First-principles data

Calculations on a silicon dangling bond with C_2O back-bonds near the interface of a SiO2 layer on 3C-SiC(001) (0.8 Å into the 3C-SiC from interface 1, total charge +1, reaction: Si-H + H on an anion → bare Si + H2) with r2SCAN meta-GGA (remark: one path at one site in one model; the same calculation in HSE06 missed its lab check) yield an energy of the initial state relative to the neutral dangling bond alone, H2 in the gas and a hole at the valence edge of 3C-SiC of -1.34 eV and an energy of the final state relative to the neutral dangling bond alone, H2 in the gas and a hole at the valence edge of 3C-SiC of -1.29 eV.